First-principles data

LDA run on Pt2InAs (Pmn21) (remark: without LO-TO splitting) finished: top zone-centre optical mode = 246 cm⁻¹
PBE run on Sn3N4 (I41/amd), Al substituting for Sn (4-fold site), 1 in 12 (remark: doubtful) finished: substitution energy E_sub = -0.98 eV
MACE-MPA-0 (machine-learned potential) run on monoclinic Sn3GeSi2N8 (Pm) finished: volume = 13.8 Å³ per atom
PBE run on orthorhombic magnesium silicon nitride(100) surface, 5.3 Å film finished: average nearest-neighbour interatomic distance = 1.750 Å, film thickness t from the outermost nuclear positions = 3.555 Å, shortest nearest-neighbor distance = 1.656 Å